Simulation summary

Within TM, InAsSSe3 (P1) is found to have a CBM effective mass of 0.64 m0.

Cs2TeSOF4 (Cm) was studied in r²SCAN+D4, where its CBM effective mass equals 1.06 m0.

Within r2SCAN, GePbN2O (Cm) is found to have a CBM effective mass of 0.30 m0.

Within r²SCAN+D3(BJ), cubic OsSrK2O6 (No. 225) is found to have a CBM effective mass of 0.87 m0.

Within MS1, cubic SnMg4GeO8 (No. 216) is found to have a CBM effective mass of 0.31 m0.

orthorhombic AgGeNO (No. 26) was studied in mBEEF, where its CBM effective mass equals 0.39 m0.

CsAg2Cl2I (P21/m) was studied in PBEsol, where its CBM effective mass equals 0.41 m0.

trigonal Zn3CdBe4S8 (No. 156) was studied in PBEsol+D3(BJ), where its CBM effective mass equals 0.33 m0.

Within r2SCAN, monoclinic Cs2LiNaS2 (No. 12) is found to have a CBM effective mass of 0.34 m0.

Within PBEsol, tetragonal Al2GaP2As (No. 119) (remark: doubtful) is found to have a CBM effective mass of 0.33 m0.

tetragonal Li5PSe (No. 123) was studied in PBEsol, where its CBM effective mass equals 0.47 m0.

LiIrAs2O6 (R3) was studied in r²SCAN+rVV10, where its CBM effective mass equals 0.91 m0.

Within SCAN+rVV10, rhombohedral CdNa2Cs2P2 (No. 166) is found to have a CBM effective mass of 0.30 m0.

monoclinic SnZnLi2S2Se2 (No. 5) was studied in PBEsol, where its CBM effective mass equals 0.20 m0.

Within r2SCAN, rhombohedral HfMgO3 (No. 148) is found to have a CBM effective mass of 2.13 m0.

tetragonal Al5P2Sb3 (No. 119) was studied in PBEsol, where its CBM effective mass equals 0.19 m0.